| Formula | Symmetry | System | Method | Result |
|---|---|---|---|---|
| Hf3FeCo2Pt6 | C2/m | - | DFT (r2SCAN) | DOS within ~0.4 eV of EF 0.459 states/eV per atom; degree of spin polarisation around EF -56.89 %; max. Γ phonon freq. (computed cell) 216.5 1/cm; largest local magnetic moment (spin contribution) 2.678 μ_B; formation energy referenced to the P4/mmm phases of HfCoPt2 and HfFePt2 8.898 meV atom⁻¹ |
| trigonal GaGeP | P3m1 | - | hybrid DFT (HSE06) | elastic stiffness coefficient c13 34.12 GPa; elastic stiffness coefficient c33 178.0 GPa; elastic stiffness coefficient c44 50.30 GPa; Poisson's ratio (Hill) 0.218; HV (empirical estimate) 8.492 GPa; polycrystalline longitudinal sound velocity 5.882 km s⁻¹ |
| monoclinic LuB | P2_1/m | - | WC | DOS within ~0.4 eV of EF 0.590 states/eV per atom |
| Cd4Hg3S6Se | R3m | - | DFT (PBEsol) | cell volume per atom 25 Å3/atom |
| hexagonal SiSn | P-6m2 | -2% (0001) biaxial strain | DFT (r2SCAN) | unit-cell parameter a 4.148 Å; cell length c 7.040 Å; theoretical density 4.648 g/cm3; mean nearest-neighbour distance 2.464 Å; minimum first-shell coordination distance d_min of Si 2.360 Å; largest Si–ligand distance in the first coordination shell 2.567 Å |
| orthorhombic HgPb3STe3 | Amm2 | - | hybrid DFT (HSE06) | cell volume per atom 33 Å3/atom |
| tetragonal Al3PtLa | I4mm | - | DFT (r2SCAN) | basal-plane ρe-ph at 300 K 23.90 μΩ·cm; ρc (phonon-limited, 300 K) 30.84 μΩ·cm; electron-phonon interaction constant lambda 0.466; electron mean free path at 300 K 6.617 nm |
| cubic In4SbN3 | Pm-3m | - | PBEsol+SOC | DOS within ~0.2 eV of EF 0.436 states/eV per atom |